We ran GGA-PBEsol on the (110) surface of LiAsSe2 in C2/m (10.8 Å film) (remark: doubtful: the cells may differ in a second way, such as a distortion that only some of them made, so their differences needn't come from the stated change) and found that its mean nearest-neighbour (NN) spacing is 2.443 Å and its minimum nearest-neighbour distance is 2.326 Å.